{"formula": "Al2C4Mo3Ta3", "sg": "P3m1", "xc": "PBEsol", "N(E) within ~0.4 eV of EF [states/eV per atom]": 0.490}
{"formula": "Al3Zr", "sg": "C2/m", "case": "Hf replacing Zr, 1 in 8", "xc": "r2SCAN", "N(E) within ~0.4 eV of EF [states/eV per atom]": 0.253}
{"formula": "ZrTiSi4", "sg": "Amm2", "case": "neutral Si vacancy (site 4 of 4), 30-atom cell", "xc": "LDA", "N(E) within ~0.4 eV of EF [states/eV per atom]": 0.310}
{"formula": "Ga2PSb", "sg": "P3m1", "xc": "PBE+D3", "N(E) within ~0.4 eV of EF [states/eV per atom]": 0.076}
{"formula": "HfN4Nb3", "sg": "Imm2", "xc": "revTPSS", "N(E) within ~0.4 eV of EF [states/eV per atom]": 0.307}
{"formula": "IrO4Ti", "sg": "Cmmm", "case": "neutral Ti monovacancy, 24-atom cell", "xc": "LDA", "N(E) within ~0.4 eV of EF [states/eV per atom]": 0.533}
{"formula": "A15 GeMo3", "case": "Ga replacing Ge, 25% Ga", "xc": "PBE", "N(E) within ~0.4 eV of EF [states/eV per atom]": 0.514}
{"formula": "S3SeTaW", "sg": "P3m1", "case": "neutral W-on-Ta antisite, 24-atom cell", "xc": "PBE+D3(BJ)", "remark": "doubtful", "N(E) within ~0.4 eV of EF [states/eV per atom]": 0.286}
{"formula": "W", "case": "neutral interstitial H, 32-atom cell", "xc": "PBE", "N(E) within ~0.4 eV of EF [states/eV per atom]": 0.478}
{"formula": "Ba3CaO9Ru2", "sg": "P-3m1", "case": "neutral Ru monovacancy, 30-atom cell", "xc": "PBE", "N(E) within ~0.4 eV of EF [states/eV per atom]": 0.611}
{"formula": "Ag5CuSn2", "sg": "Pm", "xc": "PBE", "N(E) within ~0.4 eV of EF [states/eV per atom]": 0.261}
{"formula": "CuY", "sg": "Pm-3m", "xc": "r2SCAN", "N(E) within ~0.4 eV of EF [states/eV per atom]": 0.616}
{"formula": "ThIr3B2", "sg": "P6/mmm", "xc": "PBEsol", "N(E) within ~0.4 eV of EF [states/eV per atom]": 0.392}
{"formula": "Al8Cu2PtRu", "sg": "C222", "case": "neutral Al monovacancy (next to 11 Al, 2 Cu, 1 Pt and 1 Ru), 36-atom cell", "xc": "rSCAN", "N(E) within ~0.4 eV of EF [states/eV per atom]": 0.379}
{"formula": "N6Sc5Y", "sg": "P-3m1", "xc": "PBEsol", "N(E) within ~0.4 eV of EF [states/eV per atom]": 0.041}
{"formula": "HfSi4Ti2Zr", "sg": "Pm", "case": "In replacing Si (site 3 of 4), 25% In", "xc": "PBEsol", "N(E) within ~0.4 eV of EF [states/eV per atom]": 0.511}
{"formula": "Zr6CoAlSb", "sg": "P-62m", "xc": "LDA", "N(E) within ~0.4 eV of EF [states/eV per atom]": 0.939}
{"formula": "Cu3SSe2", "sg": "Cmcm", "case": "P replacing Se, 1 in 12", "xc": "PBEsol", "N(E) within ~0.4 eV of EF [states/eV per atom]": 0.373}
{"formula": "CGeSi2", "sg": "P6_3mc", "case": "B replacing C, 1 in 8", "xc": "GFN1-xTB (tight binding)", "N(E) within ~0.4 eV of EF [states/eV per atom]": 0.135}
{"formula": "Ga2Y", "sg": "P6/mmm", "case": "neutral Ga monovacancy, 24-atom cell", "xc": "PBE", "N(E) within ~0.4 eV of EF [states/eV per atom]": 0.551}
{"formula": "Mo2TaW", "sg": "Fm-3m", "case": "neutral Ta monovacancy, 32-atom cell", "xc": "r2SCAN+rVV10", "N(E) within ~0.4 eV of EF [states/eV per atom]": 0.598}
{"formula": "PtSi2Ti", "sg": "Pm", "xc": "r2SCAN", "N(E) within ~0.4 eV of EF [states/eV per atom]": 0.506}
{"formula": "Fe2Ni", "sg": "I4/mmm", "case": "under -0.5% of biaxial strain in the (001) plane", "xc": "LDA", "N(E) within ~0.4 eV of EF [states/eV per atom]": 1.244, "spin polarization around the Fermi energy [%]": 10.26, "max. atomic spin moment ms [Bohr magnetons]": 2.086}
{"formula": "CGe7", "sg": "P3m1", "case": "Bi replacing Ge (site 2 of 7), 14.3% Bi", "xc": "PBE", "N(E) within ~0.4 eV of EF [states/eV per atom]": 0.335}